Formula; Space group; Case; Method; Result
SiO2; -; (001) film, about 9 Å thick, with Se for the outermost O; GGA-PBEsol; valence band maximum below the vacuum level 6.48 eV
Sn3Ge5; P-43m; neutral Sn-on-Ge antisite (next to 1 Ge and 3 Sn), 32-atom cell, Ge-rich; GGA-PBEsol; defect formation energy 0.02 eV